We ran rev-vdW-DF2 on the band of the O-H stretch of weakly hydrogen-bonded OH bonded to Al (one mode per cell) at the reacting site after the step O-H* + SiMe3(NMe2) → O-SiMe3* + HNMe2 on (10-10) face of AlN whose topmost Al atoms each carry one OH and whose topmost N atoms each carry one H (in-plane cell area of 0.9 nm²) (remark: not checked against measurements; the product may have lower forms) and found that its per-cell infrared absorption intensity for light polarized normal to the surface is 61 km/mol.